DFT results

[DFT-HSE06] PtGeS (P2₁3, no. 198): calculated energy band gap = 1.54 eV
[DFT-r2SCAN] CaNi₂GaSi (I4mm, no. 107): ρph(300 K) in the ab plane = 14.65 micro-ohm cm, ρph(300 K) along c = 16.41 micro-ohm cm, dimensionless electron–phonon coupling λel-ph = 0.369, mean free path of electrons at room temperature = 7.491 nm